1. CeHf3Si4 [Pm], +1% axial strain in the [100] direction: r2SCAN longest distance from Ce to its first shell of neighbours 3.069 Å, mean transverse strain -0.249 %